With r²SCAN+rVV10 with HSE06 band edges, we obtain for an orthorhombic phosphorus (010)/orthorhombic magnesium germanium nitride (010) heterostructure a valence offset (film less substrate) of 2.68 eV and a conduction offset (film less substrate) of -1.09 eV.